With LAK, we obtain for orthorhombic HfMoTi₂O₈ [Cmmm] a density of states within about 0.4 eV of the Fermi energy of 0.135 states/eV per atom, a spin polarization near the Fermi level of 96.79 % and a largest atomic spin magnetic moment of 1.567 μB.

With HSE06@PBE, we obtain for Cs2SnI6 [Fm-3m] (-2.25% uniaxial strain along [111], other dimensions held) a theoretical energy band gap of 0.88 eV.

With r²SCAN+D3(BJ), we obtain for orthorhombic PHF₂ [P2₁2₁2₁] (ε_biax = -1% in the (001) plane) a maximum first-shell F–neighbour separation r_max of 1.612 Å and an out-of-plane strain normal to (001) of 0.314 %.

Calculations on hexagonal LiCdSn [P6₃/mmc] with DFT (PBE) yield a D_calc of 5.713 g/cm^3, an average nearest-neighbor distance of 2.983 Å, an a of 4.906 Å, a lattice parameter c of 6.639 Å and an average of the 11 shortest interatomic distances from the Cd site of 3.167 Å.

Calculations on MoWAl2N4 [P3m1] (-0.75% uniaxial strain along [0001]) with DFT (PBE) yield a density of states within about 0.4 eV of the Fermi energy of 0.589 states/eV per atom.

Calculations on cubic Pb₂BiTaO₆ [Fm3̄m] with DFT (PBE) yield a theoretical energy band gap of 0.73 eV.

Calculations on TiNbO4 [I-4m2] with DFT (PBEsol) yield a net magnetization of 0.10 μB per atom.

With r2SCAN meta-GGA, we obtain for orthorhombic ScPb₂NbO₆ [Amm2] (ε_biax = -0.5% in the (001) plane) (remark: doubtful) a conduction-band effective mass of 1.02 mₑ.

With rev-vdW-DF2, we obtain for trigonal ordered GaSe₀.₇₅S₀.₂₅ [P3m1] (ε_biax = -1.5% in the (0001) plane) a harmonic average of the effective mass of holes over crystal directions of 0.286 mₑ, an energy relative to the unstrained structure of 4.250 meV atom⁻¹ and an average in-plane stress (tensile positive) of -1.813 GPa.

Calculations on trigonal GaBPSb [P3m1] (ε_biax = +1.6% in the (101̄0) plane) with GW (G0W0 from PBE) yield a theoretical energy band gap of 1.00 eV.

Calculations on monoclinic MgCdZn₂O₄ [Cm] with DFT (PBE) yield a volume of 13.4 Å³/atom.

With optB88-vdW, we obtain for ZrPtSi [Pnma] (+5.4% shear strain between [001] and [010]) a theoretical energy band gap of 0.00 eV.

With DFT (PBEsol), we obtain for Ta3SnS6 [P63/mcm] (-2.4% biaxial strain in the (11-20) plane) (remark: doubtful) a density of states within about 0.4 eV of the Fermi energy of 0.256 states/eV per atom.

Calculations on monoclinic Cu₂InAlO₄ [C2/m] (+1% [100] uniaxial strain) with HSEsol yield a theoretical energy band gap of 2.32 eV.

With DFT-LDA, we obtain for In2GaAl3N6 [Cm] a volume of 11.9 Å³/atom.

Calculations on an ultrathin sheet of bismuth telluride chloride (uniaxial strain of +1.6% parallel to the shortest primitive vector, no Poisson relaxation) with DFT (PBEsol) (remark: without LO-TO splitting) yield a highest Γ-point phonon frequency of 189 cm^-1.